{"compound": "amorphous InGaZnO4 cooled from the melt at 270 K/ps", "system": "Ga atom (bonded to 4 O; 3.12 Å from the defect) at an O vacancy (charge +2; the missing O was bonded to 1 In, 1 Ga and 1 Zn; nearest metals In at 1.9 Å, Zn at 2.0 Å, Ga at 2.5 Å, Ga at 3.1 Å and Ga at 3.3 Å)", "method": "HSE06 on r²SCAN geometries", "remark": "such values missed their lab check; a learned potential made the glass", "⁷¹Ga C_Q [MHz]": 29.7}